{"compound": "monoclinic ordered Ge0.5Si2.5N4", "space_group": "Pm", "method": "r2SCAN", "remark": "doubtful: it includes the strain energy of another functional's geometry", "formation energy per atom [eV/atom]": -1.08}